First-principles data

With r2SCAN+rVV10, we obtain for the reaction 1/2 Cl2(g) → Cl(surface) on InP(110) surface carrying 10.9 adsorbed chlorine atoms per nm², with no adsorbates beforehand (in-plane supercell area: 1.47 nm2) (remark: this method missed its lab check on metals; a rebuilt layer, which a real surface needn't reach) a ΔEr averaged over coverage from 0 to this value of -1.72 eV and an avg. reaction energy, initial coverage 8.2 nm⁻², final coverage as stated of -1.47 eV. With transition-state theory on HSE06-D3(BJ)//r2SCAN+rVV10, we obtain for the reaction O-H* + Ru(EtCp)2 → O-Ru(EtCp)* + EtCpH (Ru(EtCp)2 = bis(ethylcyclopentadienyl)ruthenium) at a full inhibitor layer of (dimethylamino)trimethylsilane (bound by SiMe3(NMe2) + H* → SiC3H9* + C2H7N; 2.8 per nm²) on amorphous SiO2 with 4.1 OH per nm² (1.45 nm² cell, gas at 10 Pa) (remark: not checked against measurements; a higher saddle may lie on the way; an unconfirmed saddle; one patch of a glass that a learned potential made; the slab has a lower form; with estimated vibrations) an activation energy of the reaction from the adsorbed state, from the local Arrhenius slope at 250 °C of 4.46 eV, a base-10 logarithm of the unimolecular rate constant from the adsorbed state in s⁻¹ at 250 °C of -31.9, a lg(k_rev/s⁻¹), T = 250 °C of 6.3 and a log10 of the reaction probability at 250 °C of -44.6. Calculations on one Hf atom on defect-free freestanding single-layer GaSe with rev-vdW-DF2 on r2SCAN+rVV10 geometries (remark: not checked against measurements; a trap on the path costs more to leave; the highest hop lies on one face, not in the crossing; assumes that the spin changes freely) yield an Eb for penetration through the sheet, from the landing site of 0.08 eV. Calculations on bis(cyclopentadienyl)ruthenium adsorbed on a full inhibitor layer of 3-hexyne (bound by hexyne → C6H9* + ½ H2; 3.2 per nm²), less one molecule per cell, on pristine Ru(0001) (surface cell area 1.57 nm², p = 10 Pa) with transition-state theory on optB88-vdW//r2SCAN+rVV10 (remark: not checked against measurements; with estimated vibrations) yield a log10 of the equilibrium fractional coverage by the intact molecule at 250 °C, ignoring reactions of -6.9. Calculations on a near-interface Ge dangling bond with three Ge back-bonds at GeO2/Ge(001) (0.9 Å into the Ge from interface 1, total charge +1, reaction: Ge-H + H in a bond of the channel → bare Ge + H2) with HISS (remark: one path at one site in one model; an end point may not be fully relaxed; the path dips below its end; not checked against measurements) yield an energy of the final configuration relative to an isolated uncharged dangling bond, H2 in vacuum and a hole at the valence-band maximum of germanium of 0.32 eV. Calculations on a Si atom (bonded to 3 O at 1.62 to 1.67 Å and 1 Si at 2.49 Å; 1.3 Å from the defect's centre; 2.9 Å into the amorphous SiO2 from the electrode's outer plane) at an O vacancy (3.8 Å into the amorphous SiO2 from the electrode's outer plane) in a stack of sandwich of non-crystalline SiO2 between ruthenium (0001) slabs enriched in oxygen by 1.1 atoms per nm² with PBEsol ΔSCF on r2SCAN geometries (remark: atoms' shifts narrowly missed their lab check; one small model of the interface; the frozen core made Si's shifts 12% too large in test molecules) yield a ΔEB(Si 2p) relative to the same atom in the defect-free system of -0.41 eV, a contribution of initial-state effects to the silicon 2p XPS shift compared with the same atom without the defect of -0.03 eV and a ΔEB^final(Si 2p), screening term only, vs. the same atom without the defect of -0.38 eV. With DFT-r2SCAN, we obtain for a Ga atom (bonded to 4 O; 3.88 Å from the defect) at an O vacancy holding two H (charge +2; as one H on metal and a hydroxyl; the missing O was bonded to 4 Zn; nearest metals Zn at 2.0 Å, Zn at 2.3 Å, Zn at 2.3 Å, Zn at 2.3 Å and Zn at 3.5 Å) in a-In–Ga–Zn–O with cation ratio In:Ga:Zn = 1:1:4 (remark: such values missed their lab check; a learned potential made the glass) a gallium-71 quadrupolar coupling C_Q of -20.4 MHz and an asymmetry parameter η of the electric field gradient tensor of 0.84. With r2SCAN+rVV10, we obtain for a vacuum-separated HfO2 (111) slab containing 5 cation planes and constructed from the non-centrosymmetric orthorhombic structure (space group Pca2_1) (P ∥ c, 1 × (O → 2 Cl) per face, 45 Å² cell) (remark: not checked against measurements) an interlayer relaxation between cation layers 1 and 2 relative to the bulk (numbered from the positive polar surface) of 1.2 %, an interlayer relaxation between cation layers 2 and 3 relative to the bulk (numbered from the positive polar surface) of 1.0 %, an interlayer relaxation between cation layers 3 and 4 relative to the bulk (numbered from the positive polar surface) of 1.3 % and an interlayer relaxation between cation layers 4 and 5 relative to the bulk (numbered from the positive polar surface) of 1.9 %.